* Ru(0001), with a quarter layer of O in hcp hollows (2×2), reaction Hf(MeCp)2Me(OMe) → Hf(MeCp)2(OMe)* + Me* (Hf(MeCp)2Me(OMe) = methoxo(methyl)bis(methylcyclopentadienyl)hafnium), 1.01 nm² cell: r2SCAN+rVV10 (remark: crowded by its periodic images) Bader atomic charge of the Ru atom taking part in the reaction, at the transition state 0.21 e, Bader atomic charge of the Hf atom taking part in the reaction, at the transition state 2.31 e, Bader atomic charge of the C atom taking part in the reaction, at the transition state -0.47 e